With r2SCAN, we obtain for a single water molecule incorporated molecularly or as two hydroxyl groups in amorphous InGaZnO4 with a low density of 5.53 g cm⁻³ (at a site beside a void where it rests at charge 0 as two hydroxyls, with O bonded to Ga at 1.97 Å, In at 2.15 Å, and O bonded to Ga at 1.93 Å, In at 2.16 Å) (remark: a learned potential made the glass; not checked against measurements, and a related check on crystals missed; one site in one model) a total energy of the two-hydroxyl configuration minus that of the molecular configuration of -0.12 eV.

With HSE06 (relaxed in HSE06), we obtain for a single H2O inserted into amorphous In-Ga-Zn oxide (3:1:2 cation ratio) as an intact molecule or an OH pair (at a site beside a void where it rests at charge 0 as two hydroxyls, with O bonded to Zn at 1.97 Å, Zn at 2.04 Å, In at 2.34 Å, and O bonded to Zn at 1.95 Å, Zn at 2.16 Å, In at 2.28 Å) (remark: a learned potential made the glass; not checked against measurements, and a related check on crystals missed; one site in one model; includes a lasting rearrangement of the glass) a total energy of the two-hydroxyl configuration minus that of the molecular configuration of -0.11 eV.